First-principles data

At the PBEsol against the same structure level, monoclinic Ba-Pd-Sn compound Ba2Pd2Sn (C2/c, #15) (compare: structure) shows a PBEsol energy above the lower-energy polymorph reported for this attempt of 27 meV per atom.
According to PBEsol against the same structure, monoclinic sodium lanthanum titanium oxide NaLaTi2O6 (P2_1/m, #11) (compare: structure) has a PBEsol energy above the lower-energy polymorph reported for this attempt of 27 meV per atom.